First-principles data

Compound; Symmetry; Functional; ΔEf [eV/atom]; measured
alpha-TeO2; P4_12_12; PBE; -0.99; formation enthalpy = -77.69 kcal/mol (298 K)
orthorhombic CsOH; Cmc2_1; RPBE; -1.18; CsOH (α): formation enthalpy = -416.7 kJ/mol (298 K)